formula	space group	functional	remark	result
(0 4 1)-oriented orthorhombic Rh5Ti3 surface	Pbam, No. 55	r²SCAN	on (041), with the saddle 0.74 eV below the gas	dissociative adsorption barrier of gas-phase H2O (r2SCAN) 0.00 eV
Hf4N5	I4/m	r²SCAN	-	bulk modulus 228 GPa